First-principles data

Task: estimate the PET-OMat-S (machine-learned potential) result for the copper chloride CuCl₂ in No. 123 (remark: doubtful: it includes the strain energy of another functional's geometry).
Answer: energy per atom referenced to the R3̄m structure 117.5 meV/atom

Q: What does SevenNet-0 (machine-learned potential) give for body-centered tetragonal In (remark: doubtful)?
A: The energy per atom referenced to the R3̄m structure is 0.13 meV/atom.

Task: estimate the DFT (PBEsol) result for CaC₂-II in No. 15.
Answer: energy per atom referenced to the R3̄m structure -49.98 meV/atom

Q: What does DFT (PBEsol) give for beta-LiGaO₂?
A: The energy per atom referenced to the R3̄m structure is 18.62 meV/atom.

Q: What does r2SCAN meta-GGA give for the titanium sulfide TiS in No. 187 (remark: doubtful: it includes the strain energy of another functional's geometry)?
A: The energy per atom referenced to the R3̄m structure is -158.6 meV/atom.

Q: What does PET-OMAD-S (machine-learned potential) give for the zirconium chloride ZrCl in No. 216 (remark: doubtful: it includes the strain energy of another functional's geometry)?
A: The energy per atom referenced to the R3̄m structure is 959.7 meV/atom.

Task: estimate the BLYP result for Cd₂SeTe in No. 160.
Answer: energy per atom referenced to the R3̄m structure -208.9 meV/atom

Task: estimate the DFT (PBE) result for the magnesium oxide MgO in No. 216.
Answer: energy per atom referenced to the R3̄m structure 45.20 meV/atom

Task: estimate the DFT-LDA result for GaS in Fm-3m (remark: doubtful: it includes the strain energy of another functional's geometry).
Answer: energy per atom referenced to the R3̄m structure 179.5 meV/atom

Task: estimate the optB86b-vdW result for PtTe in Fm-3m (remark: doubtful: it includes the strain energy of another functional's geometry).
Answer: energy per atom referenced to the R3̄m structure 147.0 meV/atom

Task: estimate the BLYP result for tetragonal LaOF in No. 129.
Answer: energy per atom referenced to the R3̄m structure -4.71 meV/atom

Task: estimate the DFT-LDA result for the cesium oxide Cs₂O in No. 62 (remark: doubtful: it includes the strain energy of another functional's geometry).
Answer: energy per atom referenced to the R3̄m structure 57.07 meV/atom

Task: estimate the r2SCAN meta-GGA result for SiSn in Pm-3m (remark: doubtful: it includes the strain energy of another functional's geometry).
Answer: energy per atom referenced to the R3̄m structure 415.5 meV/atom

Q: What does PW91 give for In2PAs in R3m?
A: The energy per atom referenced to the R3̄m structure is -215.9 meV/atom.

Q: What does DFT (PBE) give for the hafnium zirconium oxide HfZrO₄ in No. 88?
A: The energy per atom referenced to the R3̄m structure is -36.30 meV/atom.

Q: What does rev-vdW-DF2 give for Sb in No. 229 (remark: doubtful: it includes the strain energy of another functional's geometry)?
A: The energy per atom referenced to the R3̄m structure is 238.1 meV/atom.